Simulation summary

compound & case & functional & remark & ⁷¹Ga quadrupole coupling C_Q (eQV_zz/h) [MHz] \\
\hline
amorphous InGaZnO4 (cooled at 270 K/ps) & Ga atom (bonded to 4 O and 1 H; to 4 O without the defect; 1.79 Å from the defect) at an O vacancy holding two H (charge 0; as two H on metals; the missing O was bonded to 2 In and 2 Zn; nearest metals Zn at 1.8 Å, Zn at 2.0 Å, In at 2.2 Å, Ga at 3.4 Å and Ga at 3.5 Å) & HSE06 on r²SCAN geometries & such values missed their lab check; a learned potential made the glass; includes a lasting rearrangement of the glass & 15.2 \\